DFT results

compound, space group, functional, ⟨ħω_LO⟩ [meV], high-frequency dielectric constant ε∞ used in the polaron model, static dielectric constant used in the polaron calculation
tetragonal Ga3AlN4, "I-42m, No. 121", r2SCAN, 95, 5.12, 9.4